Simulation summary

Q: What does HISS give for a substitutional Sr impurity at the Tm site in hexagonal thulium trihydride (TmH<sub>3</sub>) [P6<sub>3</sub>/mmc] (site fraction 1/6)?
A: The spin polarization P close to the Fermi level is 8.72 %, the total spin magnetic moment of the cell is 9.546 μB and the largest local spin magnetic moment μ<sub>spin</sub> is 1.957 μB.